Simulation summary

- CdHg<sub>3</sub>Zn<sub>6</sub>S<sub>10</sub> in Pm: PBEsol volume 21.5 Å³/atom
- Sc<sub>12</sub>ZrAl<sub>3</sub> in P4/mmm: r2SCAN lattice constant a 4.455 Å, c-axis length 18.07 Å
- MgHg<sub>2</sub>SeTe<sub>2</sub> in Cm: PET-MAD-S 1.6 (machine-learned potential) frequency of the lowest Γ-point optical mode (negative values denote imaginary frequencies) 20.42 cm⁻¹
- BaRuIn<sub>3</sub> in R-3m, platinum-for-ruthenium substitution (PtRu), 1 in every 7 substituted: r2SCAN lattice constant a 7.342 Å, c-axis length 8.989 Å, average bond length at the dopant site (6 nearest neighbors) 2.626 Å, ΔV<sub>atom</sub>/V<sub>atom</sub> 0.303 %